triclinic C20H20I3N4O2Re (P-1, triclinic) by r2SCAN+rVV10 => bulk over shear modulus 2.81, longitudinal sound speed 2.50 km/s, transverse sound speed 1.23 km/s, mean sound speed 1.38 km/s, Debye temperature 177 K, minimum lattice thermal conductivity 0.51 W/(m K)
tetragonal V5CrGa2 (P-4m2, tetragonal) by r²SCAN (remark: metallic, and in good metals electrons carry most of the heat) => bulk over shear modulus 1.55, longitudinal sound speed 5.98 km/s, transverse sound speed 3.53 km/s, mean sound speed 3.91 km/s, Debye temperature 484 K, minimum lattice thermal conductivity 1.3 W/(m K)
monoclinic WO2(TeO3) (Cc, monoclinic) by r²SCAN => bulk over shear modulus 1.55, longitudinal sound speed 3.81 km/s, transverse sound speed 2.25 km/s, mean sound speed 2.49 km/s, Debye temperature 307 K, minimum lattice thermal conductivity 0.79 W/(m K)
monoclinic SrIrF6·2H2O (P2_1/c, monoclinic) by r²SCAN => bulk over shear modulus 2.20, longitudinal sound speed 3.00 km/s, transverse sound speed 1.60 km/s, mean sound speed 1.78 km/s, Debye temperature 235 K, minimum lattice thermal conductivity 0.67 W/(m K)
tetragonal Ti3Ru4Zn (P4/mmm, tetragonal) by r²SCAN (remark: metallic, and in good metals electrons carry most of the heat) => bulk over shear modulus 2.11, longitudinal sound speed 6.33 km/s, transverse sound speed 3.41 km/s, mean sound speed 3.81 km/s, Debye temperature 469 K, minimum lattice thermal conductivity 1.3 W/(m K)
Sr2IrO5 (Pnma) by r²SCAN => bulk over shear modulus 1.78, longitudinal sound speed 5.04 km/s, transverse sound speed 2.86 km/s, mean sound speed 3.18 km/s, Debye temperature 397 K, minimum lattice thermal conductivity 1.1 W/(m K)
trigonal SmH3 (P-3c1, trigonal) by r²SCAN => bulk over shear modulus 1.46, longitudinal sound speed 4.92 km/s, transverse sound speed 2.94 km/s, mean sound speed 3.26 km/s, Debye temperature 443 K, minimum lattice thermal conductivity 1.3 W/(m K)
TiFeCo2Ir2Ga2 (P-4m2) by r²SCAN (remark: metallic, and in good metals electrons carry most of the heat) => bulk over shear modulus 2.39, longitudinal sound speed 5.31 km/s, transverse sound speed 2.75 km/s, mean sound speed 3.08 km/s, Debye temperature 389 K, minimum lattice thermal conductivity 1.1 W/(m K)
monoclinic CuSbSe2 (Pm, monoclinic) by r2SCAN+rVV10 => bulk over shear modulus 1.81, longitudinal sound speed 3.13 km/s, transverse sound speed 1.77 km/s, mean sound speed 1.96 km/s, Debye temperature 200 K, minimum lattice thermal conductivity 0.43 W/(m K)
orthorhombic Y2IrPtAl4 (Amm2, orthorhombic) by r²SCAN (remark: metallic, and in good metals electrons carry most of the heat) => bulk over shear modulus 1.89, longitudinal sound speed 4.88 km/s, transverse sound speed 2.72 km/s, mean sound speed 3.03 km/s, Debye temperature 337 K, minimum lattice thermal conductivity 0.80 W/(m K)
trigonal ordered AgGa0.25Al1.75 (P-3m1, trigonal) by r²SCAN (remark: metallic, and in good metals electrons carry most of the heat) => bulk over shear modulus 3.10, longitudinal sound speed 4.86 km/s, transverse sound speed 2.31 km/s, mean sound speed 2.59 km/s, Debye temperature 304 K, minimum lattice thermal conductivity 0.81 W/(m K)
tetragonal Ba5Mg (P4/mmm, tetragonal) by r²SCAN (remark: metallic, and in good metals electrons carry most of the heat) => bulk over shear modulus 1.44, longitudinal sound speed 2.40 km/s, transverse sound speed 1.44 km/s, mean sound speed 1.59 km/s, Debye temperature 122 K, minimum lattice thermal conductivity 0.19 W/(m K)
monoclinic Ag5Al2F12 (C2/m, monoclinic) by r²SCAN => bulk over shear modulus 5.94, longitudinal sound speed 3.80 km/s, transverse sound speed 1.41 km/s, mean sound speed 1.60 km/s, Debye temperature 198 K, minimum lattice thermal conductivity 0.64 W/(m K)
monoclinic Ca2HgO2Cl2 (C2/m, monoclinic) by r²SCAN => bulk over shear modulus 2.48, longitudinal sound speed 4.14 km/s, transverse sound speed 2.12 km/s, mean sound speed 2.38 km/s, Debye temperature 257 K, minimum lattice thermal conductivity 0.62 W/(m K)
orthorhombic MgTlSb (Pnma, orthorhombic) by r2SCAN+rVV10 => bulk over shear modulus 1.92, longitudinal sound speed 3.04 km/s, transverse sound speed 1.68 km/s, mean sound speed 1.88 km/s, Debye temperature 183 K, minimum lattice thermal conductivity 0.38 W/(m K)
orthorhombic CuScSnS4 (Imma, orthorhombic) by r²SCAN => bulk over shear modulus 2.19, longitudinal sound speed 5.57 km/s, transverse sound speed 2.97 km/s, mean sound speed 3.32 km/s, Debye temperature 362 K, minimum lattice thermal conductivity 0.86 W/(m K)
HfSi2O6 (C2/c) by r²SCAN => bulk over shear modulus 1.71, longitudinal sound speed 6.25 km/s, transverse sound speed 3.58 km/s, mean sound speed 3.98 km/s, Debye temperature 509 K, minimum lattice thermal conductivity 1.4 W/(m K)
tetragonal PrNi2Si2 (I4/mmm, tetragonal) by r²SCAN (remark: metallic, and in good metals electrons carry most of the heat) => bulk over shear modulus 1.80, longitudinal sound speed 5.91 km/s, transverse sound speed 3.34 km/s, mean sound speed 3.72 km/s, Debye temperature 441 K, minimum lattice thermal conductivity 1.1 W/(m K)
triclinic BaSb2F12 (P-1, triclinic) by r2SCAN+rVV10 => bulk over shear modulus 1.60, longitudinal sound speed 3.23 km/s, transverse sound speed 1.89 km/s, mean sound speed 2.09 km/s, Debye temperature 259 K, minimum lattice thermal conductivity 0.67 W/(m K)
brownmillerite Sr2In2O5 (Ima2, orthorhombic) by r²SCAN => bulk over shear modulus 2.40, longitudinal sound speed 5.48 km/s, transverse sound speed 2.83 km/s, mean sound speed 3.17 km/s, Debye temperature 378 K, minimum lattice thermal conductivity 0.99 W/(m K)
TiFe4Ga3 (Pmmm) by r²SCAN (remark: metallic, and in good metals electrons carry most of the heat) => bulk over shear modulus 2.36, longitudinal sound speed 5.18 km/s, transverse sound speed 2.69 km/s, mean sound speed 3.01 km/s, Debye temperature 378 K, minimum lattice thermal conductivity 1.0 W/(m K)
CuAgSn (F-43m) by r²SCAN (remark: metallic, and in good metals electrons carry most of the heat) => bulk over shear modulus 3.70, longitudinal sound speed 3.78 km/s, transverse sound speed 1.68 km/s, mean sound speed 1.90 km/s, Debye temperature 211 K, minimum lattice thermal conductivity 0.56 W/(m K)
cubic Ni3MoTe4 (P-43m, cubic) by r²SCAN (remark: metallic, and in good metals electrons carry most of the heat) => bulk over shear modulus 2.27, longitudinal sound speed 3.25 km/s, transverse sound speed 1.71 km/s, mean sound speed 1.91 km/s, Debye temperature 198 K, minimum lattice thermal conductivity 0.45 W/(m K)
tetragonal La3Ti2O4N3 (I-4m2, tetragonal) by r²SCAN => bulk over shear modulus 1.92, longitudinal sound speed 6.98 km/s, transverse sound speed 3.87 km/s, mean sound speed 4.31 km/s, Debye temperature 542 K, minimum lattice thermal conductivity 1.5 W/(m K)